DFT-r2SCAN run on Cu₂Na₄OTe₂ [I4/mmm] (remark: without LO-TO splitting) finished: highest zone-center phonon = 775 cm⁻¹
r2SCAN+rVV10 run on cubic cesium lead chloride (remark: without LO-TO splitting) finished: highest zone-center phonon = 142 cm⁻¹
r2SCAN+rVV10 run on SnSr₂I₆ [R3̄m] (remark: without LO-TO splitting) finished: highest zone-center phonon = 163 cm⁻¹
r2SCAN+rVV10 run on HgSbS₃ [P1̄] (remark: without LO-TO splitting) finished: highest zone-center phonon = 492 cm⁻¹
r2SCAN+rVV10 run on ZrO(C4O4) [P1] (remark: without LO-TO splitting) finished: highest zone-center phonon = 1853 cm⁻¹
r2SCAN+rVV10 run on NaTaOCl4 [C2] (remark: without LO-TO splitting) finished: highest zone-center phonon = 519 cm⁻¹
r2SCAN+rVV10 run on CuRbO [Cmcm] (remark: without LO-TO splitting) finished: highest zone-center phonon = 634 cm⁻¹
DFT-r2SCAN run on TaTiInO₆ [P4₂nm] (remark: without LO-TO splitting) finished: highest zone-center phonon = 836 cm⁻¹